* dissociative electron ionisation of an isolated CrO molecule into Cr⁺, neutral O and 2 outgoing electrons: ωB97M-V//ωB97X-D3(BJ) (remark: not checked against measurements; unsure, as CCSD(T) disagrees) thermochemical threshold Eth(0 K) 10.98 eV
* gas-phase dissociative electron attachment e⁻ + GaCl2(dmp) → GaCl(dmp)⁻ + Cl, dmp: 3-dimethylaminopropyl: r2SCAN-D4//ωB97X-D3(BJ) (remark: not checked against measurements) thermochemical threshold Eth(0 K) 3.43 eV
* gas-phase DEA pathway of (CF3)2CHOH with CF3CHCF3⁻ as the ionic fragment and OH as the neutral fragment, parent molecule: hexafluoroisopropanol: CCSD(T)//ωB97X-D3(BJ) (remark: not checked against measurements) thermochemical threshold Eth(0 K) 1.52 eV
* the gas-phase dissociative electron attachment e⁻ + WF2Cl → WF2⁻ + Cl: ωB97M-V//ωB97X-D3(BJ) (remark: not checked against measurements; a ground state's spin is unsure) thermochemical threshold Eth(0 K) 2.87 eV
* gas-phase dissociative electron attachment e⁻ + SnCp2 → SnCp⁻ (rearranged) + Cp: B2GP-PLYP-D3(BJ)//ωB97X-D3(BJ) (remark: not checked against measurements) thermochemical threshold Eth(0 K) 2.11 eV
* gas-phase dissociative electron attachment e⁻ + ZnMe2(py) → ZnMe(py) + CH3⁻, py: pyridine: ωB97M-V//ωB97X-D3(BJ) (remark: not checked against measurements) thermochemical threshold Eth(0 K) 2.99 eV
* the gas-phase dissociative ionization e⁻ + Fe(CO)3(NCMe) → Fe(CO)2(NCMe)⁺ + CO + 2 e⁻, NCMe: acetonitrile: PBE0-D3(BJ)//ωB97X-D3(BJ) (remark: not checked against measurements) thermochemical threshold Eth(0 K) 7.37 eV
* gas-phase ion-pair formation e⁻ + SiH2(OiPr) → SiH(OiPr)⁺ + H⁻ + e⁻: ωB97M-V//ωB97X-D3(BJ) (remark: not checked against measurements) thermochemical threshold Eth(0 K) 9.61 eV
* the gas-phase dissociative electron attachment e⁻ + Pt(MeCp)Me2 → PtMe2⁻ + MeCp: PBE0-D3(BJ)//ωB97X-D3(BJ) (remark: not checked against measurements) thermochemical threshold Eth(0 K) 1.42 eV
* gas-phase dissociative electron attachment e⁻ + SnH2Me2 → SnH2Me⁻ + CH3: CCSD(T)//ωB97X-D3(BJ) (remark: not checked against measurements) thermochemical threshold Eth(0 K) 1.22 eV
* the gas-phase dissociative ionization e⁻ + Hf(MeCp)2Me(OMe) → Hf(MeCp)2(OMe)⁺ + CH3 + 2 e⁻: PBE0-D3(BJ)//ωB97X-D3(BJ) (remark: not checked against measurements) thermochemical threshold Eth(0 K) 7.97 eV
* gas-phase ion-pair formation e⁻ + WCl5(NHMe) → WCl5⁻ + NHMe⁺ (rearranged) + e⁻: B2GP-PLYP-D3(BJ)//ωB97X-D3(BJ) (remark: not checked against measurements) thermochemical threshold Eth(0 K) 5.21 eV
* gas-phase dissociative electron attachment e⁻ + InCl2(OPh) → InCl(OPh) + Cl⁻: ωB97M-V//ωB97X-D3(BJ) (remark: not checked against measurements) thermochemical threshold Eth(0 K) 0.11 eV
* gas-phase dissociative electron attachment e⁻ + SiMe3(OEt) → SiMe3 + OEt⁻: B2GP-PLYP-D3(BJ)//ωB97X-D3(BJ) (remark: not checked against measurements) thermochemical threshold Eth(0 K) 3.42 eV
* electron-induced ion-pair dissociation of gaseous FeF(CO)4 into CO⁺ and FeF(CO)3⁻: ωB97M-V//ωB97X-D3(BJ) (remark: not checked against measurements; the double hybrid and the other functionals disagree; spin-contaminated) thermochemical threshold Eth(0 K) 12.71 eV
* gas-phase dissociative ionization e⁻ + TaCl4(dmae) → TaCl4⁺ + dmae + 2 e⁻, dmae: 2-dimethylaminoethoxo: r2SCAN-D4//ωB97X-D3(BJ) (remark: not checked against measurements) thermochemical threshold Eth(0 K) 11.66 eV